First-principles data

[PBEsol] tetragonal cobalt distannide (100) (space group I4/mcm), slab thickness = 12.6 Å: work function φ = 4.3 eV
[LDA] orthorhombic Co2Cu5 (100) (space group Immm), slab thickness = 3.7 Å (remark: doubtful: it includes the strain energy of another functional's geometry): surface energy per unit area = 2.7 J/m^2
[MS-PBEl] ε-Fe5Al8, Cr substituting for Fe (13-fold site), 1 of 10 replaced (remark: doubtful): M_tot per cell = 16.12 μ_B
[PET-OMAD-S (machine-learned potential)] Zr5TiZn4 (space group P4/mmm), (110) surface, 9.2 Å film: surface energy per unit area = 1.6 J/m^2
[PBEsol] monoclinic Y6AsSe5 (010) (space group C2/m), slab thickness = 6.0 Å: computed band-gap energy = 0.0 eV
[PET-MAD-S 1.6 (machine-learned potential)] orthorhombic MgPd6Ag5 (space group Cmmm): polycrystalline shear modulus in the Voigt-Reuss-Hill approximation = 35.18 GPa, polycrystalline Young's modulus (Hill) = 95.80 GPa, Voigt-Reuss-Hill Poisson ratio ν_VRH = 0.362, aggregate compressional wave velocity VP = 3.956 km/s, polycrystalline transverse sound velocity = 1.842 km/s, Debye temperature derived from elastic moduli = 244.8 K
[BLYP] rhombohedral GaAl5PAs5 (space group R3), neutral vacancy on the As sublattice (site 1 of 3), calculated in a cell of 24 atoms (remark: doubtful): M_tot per cell = 0.400 μ_B, highest spin moment of any atom = 0.081 μ_B
[PBEsol+DMFT] B2 VRu (space group Pm-3m), In substituting for vanadium, dopant: In, 6.25%: max. long-lived d moment (PM state) = 0.442 μ_B, maximum equal-time d-shell moment = 1.889 μ_B